Calculated properties

crystal; space group; method; result
BaTa₂Se₂S₂; Pmm2, No. 25; HSE06 with spin-orbit coupling; "HSE06 direct–fundamental gap difference including SOC 0.14 eV; SOC-induced band gap narrowing (HSE06) 0.04 eV"
ZnSnN₂ (zinc tin nitride); P3m1, No. 156; r2SCAN+rVV10; formation enthalpy 0.0 eV atom⁻¹